First-principles data

Q: What does r2SCAN+U give for the (121) surface of YMoO₃ (Pnma)?
A: The adsorption energy of CO on a metal or metalloid ion is -1.17 eV.

Task: estimate the r2SCAN+rVV10 result for Sr₂PaO₄ (Pbam).
Answer: formation energy -3.43 eV/atom

Task: estimate the the Bethe-Salpeter equation (on r2SCAN's bands) result for SbBr3 (Pnma).
Answer: binding energy of the lowest singlet exciton by the Bethe-Salpeter equation 0.622 eV, height of the first bright exciton above the lowest singlet 0.000 meV, separation of the lowest singlet from the first that isn't dark 0.000 meV, total oscillator strength of the first bright exciton 0.77 per nm³, best-polarised oscillator strength of the first bright exciton 2.3 per nm³ and height of the lowest singlet exciton above the lowest triplet 521.0 meV

Q: What does r²SCAN give for the (210) surface of ScNiSn (Pnma) (treated as non-magnetic)?
A: The surface energy is 1.34 J/m2.

Q: What does r²SCAN give for La4Ga3Ge (Pmm2)?
A: The volume is 27.9 Å³/atom.

Task: estimate the r2SCAN+rVV10 result for a neutral Se monovacancy in SrGdCuSe₃ (Pnma).
Answer: change of the net moment by a vacancy 0.00 μB

Q: What does HSEsol give for InAl₂N₃ (Cmc2₁)?
A: The net magnetic moment is 0.00 μB/atom.

Q: What does HSE06 give for K₁₆Si₈TeSe₇S₁₆ (Cm)?
A: The computed band gap with spin-orbit coupling is 3.28 eV.

Q: What does r2SCAN+U give for Fe13O15 (P-1)?
A: The largest atomic moment is 3.95 μB, the magnetisation is 0.00 T and the lead of parallel spins over the best other order is -65 meV per magnetic atom.

Task: estimate the r²SCAN result for ThNiSi (I4₁md).
Answer: density 9.09 g/cm³, energy above competing phases -36 meV/atom, cohesive energy 5.92 eV/atom and states at Fermi level 0.77 per eV per atom

Q: What does r2SCAN, against HSE06's band edges give for Ru at the Si position in MgZnSi₂As₄ (I-4)?
A: The defect's donor level, below the conduction-band bottom is 1.53 eV, the defect's acceptor level, above the valence-band top is 1.37 eV and the defect's deepest level, from the nearer band edge is 0.44 eV.

Q: What does r²SCAN give for Mn₃Co₄Ge (P4/mmm) (elements: metals)?
A: The energy of the cheapest swap of two unlike atoms is -0.06 eV.

Q: What does r2SCAN+rVV10 give for the (100) surface of TaPt3 (Pmmn)?
A: The surface energy is 2.40 J/m2.

Task: estimate the the study of adsorption in BEEF-vdW (on RPBE's structures) result for the (100) surface of Zr2Se (Pnnm).
Answer: spread of the adsorption energy of H over BEEF-vdW's ensemble 0.07 eV

Q: What does r2SCAN+rVV10 give for La₄In₂N (I4/mmm)?
A: The volume is 30.1 Å³/atom.

Task: estimate the r2SCAN+U result for Y7Mn8VTe8O48 (P-1).
Answer: formation energy -2.21 eV/atom